Simulation summary

Crystal, Method, Molybdenum-oxygen distance in the activated complex (bond being broken) [Å], "Rigid-slab imaginary frequency at the first-order saddle point, given as a positive number [1/cm]", net Bader charge of the adsorbate at the transition state [e], Change in forward activation energy on including zero-point energy [eV]
elementary step Mo(CO)4* → Mo(CO)3* + CO* over Mo/Si-terminated MoSi2(110) (tetragonal phase), rev-vdW-DF2, 3.09, 69, -1.22, -0.02